First-principles data

NiSi (Pnma), Al-C pair (Al on Si's site and C off-centre on a vacant Ni site), MnP type structure, 96-site supercell; RPBE on rescaled r2SCAN geometries (remark: not checked against measurements; may include binding to the vacancy beside C; the interaction reaches far, so further shells and periodic images may matter; only an order of magnitude, with no vibrational entropy); base-10 logarithm of the mass-action constant for pair formation at 100 °C (dilute solution, concentrations per host atom) 3.9; base-10 logarithm of the mass-action constant for pair formation at 400 °C (dilute solution, concentrations per host atom) 2.5
Ru (P63/mmc), Al-Ti pair (Al on Ru's site and Ti on Ru's site), 96-site supercell; RPBE on rescaled r2SCAN geometries (remark: not checked against measurements; only an order of magnitude, with no vibrational entropy); base-10 logarithm of the mass-action constant for pair formation at 100 °C (dilute solution, concentrations per host atom) 1.6; base-10 logarithm of the mass-action constant for pair formation at 400 °C (dilute solution, concentrations per host atom) 1.4
AlRu (Pm-3m, #221), Cu_Ru-O_i pair, CsCl structure, 108-atom host supercell; r²SCAN (remark: not checked against measurements; the interaction reaches far, so further shells and periodic images may matter; only an order of magnitude, with no vibrational entropy); base-10 logarithm of the mass-action constant for pair formation at 100 °C (dilute solution, concentrations per host atom) 1.8; base-10 logarithm of the mass-action constant for pair formation at 400 °C (dilute solution, concentrations per host atom) 1.4